Simulation summary

Within r²SCAN+D3(BJ), ordered Hf$_{0.5}$Ti$_{0.5}$Br$_{1.5}$Cl$_{1.5}$ (#157) (3 + 3 superlattice) (remark: doubtful: the k-mesh, or the interpolation on it, may be too coarse) is found to have a spin polarisation near the Fermi level of 64.00 % and a maximum spin magnetic moment on a single atom of 1.222 μB. Ti$_{2}$MoCu (#123) was studied in r²SCAN, where its mean density of states in a window of roughly ±0.4 eV centred on E$_{F}$ equals 0.936 states/eV per atom. Cu$_{3}$Ag$_{3}$In$_{2}$ (#166) (2 + 2 superlattice) was studied in SG4, where its mean density of states in a window of roughly ±0.4 eV centred on E$_{F}$ equals 0.299 states/eV per atom. Within BLYP, MoNi$_{3}$Cu$_{2}$Pd$_{2}$ (#25) (1 + 1 superlattice) is found to have a calculated energy band gap of 0.00 eV. Within HSE06, VW$_{2}$Si$_{3}$C$_{6}$ (#156) is found to have a mean density of states in a window of roughly ±0.4 eV centred on E$_{F}$ of 0.267 states/eV per atom. Within MS-B86bl, Rb2AgP (Cmcm) (remark: doubtful: it includes the strain energy of another functional's geometry) is found to have an enthalpy of formation of -0.30 eV atom⁻¹. Within mBEEF, InSnBi (#156) is found to have a mean density of states in a window of roughly ±0.4 eV centred on E$_{F}$ of 0.505 states/eV per atom. PdNiIn2Bi (P3m1) was studied in GGA-PBEsol, where its enthalpy of formation equals -0.18 eV atom⁻¹. Within PET-OMat-S (machine-learned potential), Ba$_{3}$PtPd$_{4}$Au$_{4}$ (#12) (1 + 1 superlattice) is found to have a Hill-averaged shear modulus G$_{H}$ of 30.85 GPa, a Hill-averaged Young's modulus of 82.22 GPa, a highest Γ-point phonon frequency of the simulation cell of 169.4 cm^-1, a polycrystalline Poisson's ratio ν (Hill average) of 0.333, a speed of sound (longitudinal, polycrystalline) of 3.291 km/s and a S-wave velocity of the polycrystalline material of 1.648 km/s. NaSbSe2 (R-3m) was studied in r²SCAN, where its cell volume per atom equals 25.8 A^3/atom. SiSSe (C2/m) was studied in r²SCAN+D3(BJ), where its lattice constant a equals 11.30 Å, its lattice constant b equals 5.675 Å, its cell length c equals 5.645 Å, its crystallographic density D$_{x}$ equals 2.942 g/cm^3, its average nearest-neighbor distance equals 2.181 Å and its lattice angle β of the conventional cell equals 119.8 deg. As measured, SiSSe (phase not stated) has a density of 2.67 g/cm³ (orthorhombic, shock-synthesised, X-ray density). TaMoC$_{2}$ (#187) (1 + 1 superlattice) was studied in MACE-MPA-0 (machine-learned potential), where its enthalpy of formation equals -0.20 eV atom⁻¹.